Simulation summary

($\bar{1}$11)-oriented monoclinic HfO$_2$ with a hydroxylated surface holding 2.3 terminal OH, 2.3 bridged OH and 2.3 H$_2$O per square nanometre, surface Hf atom (bonded to 6 O, and to F of the adsorbate; 1.8 Å below the adsorbate-free surface's top heavy atom; one of 2 alike) beside reacted XeF2 (split into Xe (with no bond to the surface) and 2 × F (on Hf)), coverage 0.76 × 10¹⁴ cm⁻² by HSE06 ΔSCF on r2SCAN+rVV10 geometries (remark: its lab check passed, but had no case like this; its calibration, in a metal, may not carry over; other products may be lower; less sure for a transition metal in a compound) -> Hf 4f7/2 BE (vs. E$_{vac}$ of the adsorbate-free surface, one-point calibration to experiment) 21.02 eV